Relaxed structures from a DFT study of these cases:
- a Si vacancy with added H near the interface of pseudomorphic Si0.75Ge0.25 on Si(001)
- a Si vacancy near the interface of pseudomorphic Si0.75Ge0.25 on Si(001)

They can include metastable forms and reference structures, such as a clean host or a free molecule. Learned potentials proposed many of the starting structures, and made any amorphous part.

A periodic cell (Ge30HSi209, charge -3), relaxed in HSE06:
240
Lattice="12.174 0 0 0 12.174 0 0 0 32.9198" pbc="T T T"
Si 7.912 0.598 0.681
Si 11.56 1.856 0.689
Si 3.034 3.031 0.704
Si 6.675 4.288 0.68
Ge 10.339 5.475 0.708
Si 1.827 6.683 0.702
Si 5.464 7.925 0.7
Ge 9.116 9.134 0.708
Ge 0.626 10.306 0.685
Si 4.267 11.564 0.71
Si 6.106 6.111 2.049
Ge 0.014 0.027 2.086
Si 3.66 1.216 2.076
Ge 7.309 2.446 2.079
Si 10.968 3.635 2.104
Si 2.405 4.85 2.057
Si 9.75 7.311 2.12
Si 1.232 8.477 2.107
Si 4.855 9.739 2.086
Si 8.469 10.981 2.086
Ge 4.249 5.501 3.437
Si 7.909 6.714 3.436
Si 1.868 0.614 3.468
Si 5.469 1.8 3.461
Si 9.164 3.033 3.478
Si 0.603 4.28 3.459
Si 11.582 7.896 3.478
Si 3.039 9.14 3.468
Si 6.669 10.357 3.461
Ge 10.305 11.572 3.5
Si 6.091 0.008 4.842
Si 3.613 7.325 4.845
Si 7.298 8.521 4.791
Si 10.979 9.712 4.832
Si 2.472 10.98 4.829
Si 9.722 1.251 4.898
Ge 1.213 2.44 4.873
Ge 4.872 3.63 4.883
Ge 8.536 4.885 4.858
Si 0.008 6.082 4.86
Si 7.891 0.648 6.229
Si 1.826 6.69 6.231
Ge 5.484 7.893 6.215
Ge 9.139 9.085 6.209
Ge 0.626 10.376 6.233
Si 4.266 11.626 6.208
Si 11.536 1.833 6.278
Si 3.033 3.057 6.296
Si 6.711 4.259 6.272
Si 10.388 5.471 6.261
Si 3.664 1.235 7.631
Si 7.31 2.447 7.63
Si 10.966 3.659 7.648
Si 2.435 4.888 7.634
Si 6.087 6.06 7.635
Si 9.728 7.254 7.63
Si 1.218 8.505 7.595
Ge 4.889 9.798 7.614
Ge 8.549 10.985 7.625
Si 0.005 0.039 7.656
Si 1.84 0.643 9.002
Si 5.485 1.866 8.994
Si 9.135 3.039 9.005
Si 0.621 4.278 9.013
Si 4.27 5.456 9
Si 7.91 6.657 8.988
Ge 11.562 7.925 9.017
Ge 3.015 9.152 9.02
Si 6.722 10.37 9.019
Si 10.385 11.586 9.04
Ge 6.13 0.046 10.401
Si 9.741 1.224 10.382
Si 1.264 2.469 10.373
Si 4.879 3.66 10.395
Si 8.5 4.852 10.365
Si 0.035 6.086 10.403
Ge 3.673 7.275 10.434
Ge 7.326 8.514 10.396
Si 10.964 9.774 10.431
Si 2.384 11.002 10.391
Si 7.966 0.651 11.816
Ge 11.6 1.813 11.762
Si 3.057 3.075 11.771
Si 6.706 4.269 11.766
Ge 10.327 5.525 11.758
Si 1.817 6.685 11.815
Si 5.517 7.883 11.825
Si 9.149 9.174 11.802
Si 0.621 10.352 11.79
Ge 4.23 11.592 11.785
Si 1.252 8.535 13.15
Si 3.621 1.265 13.161
Si 7.345 2.484 13.159
Ge 10.966 3.674 13.203
Si 2.459 4.876 13.169
Si 6.128 6.067 13.182
Si 9.713 7.357 13.171
Ge 4.894 9.726 13.212
Si 8.541 10.99 13.173
Si 0.023 12.149 13.178
Si 1.844 0.587 14.532
Ge 5.49 1.848 14.545
Si 0.658 4.277 14.547
Si 4.288 5.49 14.532
Ge 11.569 7.961 14.548
Si 10.366 11.572 14.533
Si 9.108 3.123 14.591
Si 7.929 6.718 14.569
Si 3.034 9.112 14.58
Si 6.754 10.366 14.58
Ge 9.727 1.24 15.927
Ge 1.237 2.428 15.938
Si 4.896 3.704 15.941
Si 3.686 7.291 15.921
Si 7.354 8.543 15.949
Si 10.956 9.802 15.949
Si 2.424 10.953 15.919
Si 6.088 12.163 15.94
Si 8.582 4.949 15.993
Ge 0.047 6.086 15.97
Si 7.879 0.615 17.315
Si 11.559 1.845 17.343
Si 3.091 3.073 17.314
Si 6.724 4.314 17.301
Si 1.887 6.774 17.329
Si 5.505 7.931 17.282
Si 9.176 9.128 17.337
Si 0.632 10.318 17.303
Si 4.251 11.55 17.283
Si 10.371 5.629 17.424
Si 3.655 1.212 18.647
Si 8.507 10.966 18.65
Si 7.304 2.464 18.651
Si 10.956 3.7 18.664
Si 2.46 4.905 18.651
Si 6.153 6.135 18.679
Si 0.963 8.435 18.696
Si 4.822 9.722 18.662
Si 12.154 12.148 18.652
Si 10.052 7.561 18.881
Si 2.917 9.077 19.919
Si 1.821 0.572 20
Si 5.48 1.825 20.007
Si 9.133 3.059 20.02
Si 0.644 4.228 20.009
Si 4.296 5.493 20.009
Si 8.036 6.785 19.98
Si 6.676 10.333 20.001
Si 10.335 11.515 20.029
H 11.858 7.136 20.595
Si 10.862 9.508 21.151
Si 9.732 1.2 21.344
Si 8.522 4.91 21.347
Si 3.623 7.315 21.34
Si 2.391 10.889 21.334
Si 1.223 2.396 21.358
Si 4.872 3.653 21.364
Si 0.04 5.971 21.45
Si 7.294 8.524 21.38
Si 6.069 12.159 21.36
Si 0.483 10.257 22.587
Si 7.904 0.593 22.714
Si 11.555 1.798 22.715
Si 3.043 3.026 22.718
Si 6.703 4.268 22.711
Si 5.45 7.915 22.704
Si 9.134 9.161 22.699
Si 4.221 11.535 22.695
Si 10.336 5.45 22.751
Si 1.851 6.663 22.752
Si 1.186 8.521 24.04
Si 12.16 12.097 24.014
Si 3.636 1.189 24.068
Si 7.299 2.426 24.067
Si 10.944 3.619 24.093
Si 2.447 4.841 24.1
Si 6.072 6.089 24.069
Si 9.723 7.317 24.06
Si 4.852 9.732 24.075
Si 8.498 10.944 24.088
Si 1.795 0.578 25.409
Si 5.467 1.81 25.424
Si 9.118 3.019 25.448
Si 0.601 4.244 25.442
Si 4.266 5.462 25.449
Si 7.906 6.695 25.426
Si 11.554 7.901 25.424
Si 3.012 9.129 25.414
Si 6.673 10.347 25.444
Si 10.341 11.553 25.421
Si 9.735 1.195 26.802
Si 1.206 2.41 26.789
Si 4.869 3.631 26.798
Si 8.508 4.861 26.79
Si 12.163 6.078 26.793
Si 3.633 7.303 26.78
Si 7.293 8.515 26.792
Si 10.948 9.729 26.789
Si 2.422 10.95 26.79
Si 6.066 12.167 26.802
Si 3.033 3.031 28.149
Si 5.463 7.906 28.144
Si 7.9 0.594 28.156
Si 11.558 1.819 28.162
Si 6.69 4.245 28.16
Si 10.335 5.467 28.153
Si 1.817 6.691 28.151
Si 9.122 9.124 28.153
Si 0.599 10.342 28.152
Si 4.24 11.564 28.162
Si 3.64 1.215 29.526
Si 7.298 2.42 29.524
Si 10.949 3.647 29.524
Si 2.43 4.863 29.51
Si 6.067 6.078 29.51
Si 9.726 7.294 29.511
Si 1.214 8.519 29.515
Si 4.863 9.731 29.509
Si 8.513 10.949 29.521
Si 12.172 12.167 29.519
Si 1.819 0.607 30.889
Si 5.468 1.821 30.89
Si 9.121 3.034 30.885
Si 0.61 4.261 30.879
Si 4.249 5.474 30.886
Si 7.892 6.693 30.869
Si 11.557 7.903 30.865
Si 3.047 9.121 30.878
Si 6.683 10.343 30.878
Si 10.344 11.569 30.876
Si 1.213 2.437 32.247
Si 8.488 4.864 32.226
Si 0.017 6.095 32.235
Si 7.268 8.51 32.232
Si 10.949 9.731 32.209
Si 2.471 10.957 32.232
Si 6.082 12.166 32.249
Si 9.741 1.214 32.253
Si 4.852 3.649 32.254
Si 3.646 7.301 32.255

A periodic cell (Ge30HSi209, charge -4, net moment 1 μB), relaxed in HSE06:
240
Lattice="12.174 0 0 0 12.174 0 0 0 32.9198" pbc="T T T"
Si 7.916 0.596 0.679
Si 11.565 1.855 0.686
Si 3.038 3.029 0.703
Si 6.678 4.286 0.68
Ge 10.342 5.473 0.708
Si 1.828 6.681 0.703
Si 5.468 7.923 0.7
Ge 9.119 9.133 0.707
Ge 0.63 10.304 0.685
Si 4.27 11.563 0.71
Si 6.108 6.109 2.049
Ge 0.016 0.026 2.087
Si 3.662 1.215 2.076
Ge 7.313 2.444 2.078
Si 10.972 3.633 2.105
Si 2.406 4.848 2.055
Si 9.751 7.311 2.122
Si 1.233 8.475 2.11
Si 4.856 9.737 2.086
Si 8.47 10.979 2.087
Ge 4.25 5.501 3.437
Si 7.91 6.715 3.436
Si 1.87 0.615 3.468
Si 5.47 1.8 3.461
Si 9.168 3.034 3.478
Si 0.605 4.281 3.459
Si 11.582 7.896 3.481
Si 3.041 9.141 3.469
Si 6.67 10.357 3.462
Ge 10.306 11.573 3.502
Si 6.091 0.009 4.843
Si 3.612 7.326 4.846
Si 7.299 8.522 4.791
Si 10.979 9.713 4.834
Si 2.473 10.981 4.829
Si 9.723 1.252 4.9
Ge 1.213 2.441 4.875
Ge 4.872 3.63 4.883
Ge 8.535 4.885 4.858
Si 0.007 6.082 4.861
Si 7.89 0.651 6.231
Si 1.824 6.691 6.233
Ge 5.484 7.895 6.215
Ge 9.139 9.088 6.212
Ge 0.626 10.379 6.234
Si 4.265 11.629 6.211
Si 11.536 1.837 6.282
Si 3.034 3.059 6.299
Si 6.71 4.262 6.276
Si 10.386 5.474 6.263
Si 3.662 1.237 7.635
Si 7.309 2.45 7.633
Si 2.433 4.89 7.636
Si 6.085 6.062 7.639
Si 9.725 7.256 7.634
Si 1.215 8.507 7.595
Ge 4.889 9.801 7.616
Ge 8.547 10.99 7.629
Si 0.005 0.043 7.66
Si 10.963 3.662 7.652
Si 1.839 0.648 9.007
Si 5.483 1.872 8.997
Si 9.131 3.044 9.01
Si 0.618 4.282 9.015
Si 4.267 5.46 9.003
Si 7.908 6.661 8.991
Ge 11.56 7.93 9.02
Ge 3.011 9.158 9.02
Si 6.72 10.374 9.024
Si 10.384 11.592 9.045
Ge 6.13 0.051 10.405
Si 9.74 1.232 10.389
Si 1.26 2.473 10.376
Si 4.874 3.666 10.4
Si 8.494 4.857 10.37
Si 0.033 6.09 10.405
Ge 3.667 7.28 10.435
Ge 7.323 8.517 10.4
Si 10.96 9.779 10.434
Si 2.382 11.005 10.395
Si 7.967 0.657 11.822
Ge 11.598 1.821 11.772
Si 3.049 3.086 11.777
Si 6.699 4.276 11.774
Ge 10.324 5.531 11.759
Si 1.812 6.693 11.82
Si 5.511 7.887 11.826
Si 9.146 9.179 11.805
Si 0.616 10.358 11.794
Ge 4.228 11.596 11.789
Si 3.616 1.273 13.16
Si 7.343 2.49 13.165
Ge 10.966 3.687 13.211
Si 2.45 4.888 13.181
Si 6.114 6.074 13.188
Si 9.709 7.36 13.173
Si 1.244 8.542 13.156
Ge 4.888 9.727 13.214
Si 8.542 10.992 13.179
Si 0.019 12.153 13.186
Si 1.843 0.596 14.532
Ge 5.483 1.855 14.543
Si 4.274 5.503 14.547
Si 10.366 11.57 14.546
Si 9.107 3.131 14.594
Si 0.649 4.301 14.568
Si 7.923 6.722 14.566
Ge 11.562 7.968 14.555
Si 3.028 9.119 14.585
Si 6.749 10.37 14.58
Ge 9.726 1.247 15.927
Ge 1.236 2.439 15.935
Si 4.886 3.708 15.941
Si 3.657 7.301 15.941
Si 7.345 8.543 15.944
Si 2.424 10.964 15.918
Si 6.086 12.17 15.936
Si 8.57 4.958 15.996
Ge 0.038 6.11 16.003
Si 10.964 9.802 15.971
Si 7.877 0.621 17.311
Si 11.561 1.856 17.339
Si 3.084 3.083 17.319
Si 6.714 4.311 17.298
Si 5.496 7.936 17.276
Si 9.161 9.131 17.336
Si 0.65 10.325 17.319
Si 4.256 11.559 17.28
Si 10.35 5.633 17.444
Si 1.861 6.815 17.381
Si 3.659 1.22 18.645
Si 7.301 2.463 18.65
Si 8.518 10.977 18.645
Si 12.167 12.165 18.645
Si 10.949 3.7 18.67
Si 2.439 4.912 18.658
Si 6.106 6.123 18.666
Si 4.859 9.737 18.657
Si 0.99 8.502 18.786
Si 9.93 7.531 18.9
Si 2.975 9.104 19.922
Si 1.832 0.576 20
Si 5.481 1.825 20.008
Si 9.132 3.043 20.018
Si 0.635 4.22 20.019
Si 4.272 5.488 20.014
Si 7.966 6.747 19.982
Si 6.699 10.338 19.999
Si 10.355 11.512 20.012
H 11.865 7.109 20.555
Si 10.908 9.481 21.079
Si 9.738 1.186 21.346
Si 8.516 4.889 21.348
Si 3.629 7.322 21.339
Si 2.415 10.899 21.337
Si 1.228 2.391 21.361
Si 4.87 3.651 21.364
Si 0.036 5.968 21.447
Si 7.29 8.515 21.378
Si 6.079 12.159 21.358
Si 0.501 10.245 22.567
Si 7.913 0.586 22.715
Si 11.561 1.79 22.714
Si 3.045 3.026 22.722
Si 6.701 4.256 22.716
Si 10.334 5.44 22.745
Si 1.851 6.669 22.743
Si 5.453 7.91 22.708
Si 9.166 9.135 22.656
Si 4.236 11.542 22.7
Si 1.192 8.521 24.038
Si 12.162 12.086 24.006
Si 3.646 1.191 24.071
Si 7.304 2.417 24.07
Si 10.947 3.612 24.09
Si 2.448 4.845 24.094
Si 6.078 6.083 24.07
Si 9.73 7.308 24.054
Si 4.858 9.73 24.073
Si 8.523 10.921 24.061
Si 1.799 0.571 25.398
Si 5.475 1.806 25.429
Si 9.123 3.014 25.447
Si 0.605 4.242 25.437
Si 4.269 5.46 25.446
Si 7.914 6.688 25.424
Si 11.559 7.898 25.42
Si 3.019 9.125 25.414
Si 6.692 10.334 25.427
Si 10.347 11.543 25.416
Si 9.74 1.187 26.796
Si 1.21 2.403 26.779
Si 4.873 3.63 26.798
Si 8.514 4.855 26.789
Si 12.167 6.075 26.789
Si 3.639 7.299 26.78
Si 7.3 8.508 26.79
Si 10.953 9.723 26.786
Si 2.427 10.946 26.785
Si 6.083 12.156 26.793
Si 3.038 3.024 28.146
Si 1.821 6.687 28.149
Si 5.47 7.901 28.143
Si 0.604 10.338 28.149
Si 7.909 0.589 28.155
Si 11.564 1.814 28.155
Si 6.694 4.244 28.159
Si 10.341 5.462 28.151
Si 9.128 9.12 28.152
Si 4.252 11.556 28.152
Si 3.65 1.209 29.52
Si 7.303 2.417 29.52
Si 10.955 3.641 29.522
Si 2.433 4.858 29.506
Si 6.073 6.074 29.511
Si 9.73 7.289 29.511
Si 1.218 8.515 29.514
Si 4.868 9.726 29.506
Si 8.52 10.944 29.522
Si 0.003 12.164 29.516
Si 1.827 0.602 30.884
Si 5.475 1.819 30.888
Si 9.125 3.031 30.882
Si 0.614 4.257 30.877
Si 4.252 5.47 30.883
Si 7.897 6.69 30.869
Si 11.561 7.899 30.865
Si 3.05 9.118 30.877
Si 6.687 10.341 30.876
Si 10.35 11.567 30.876
Si 1.22 2.433 32.244
Si 8.492 4.861 32.225
Si 0.02 6.09 32.233
Si 7.271 8.508 32.23
Si 10.953 9.728 32.207
Si 2.476 10.954 32.231
Si 6.087 12.164 32.248
Si 9.745 1.212 32.251
Si 4.856 3.646 32.252
Si 3.647 7.296 32.256
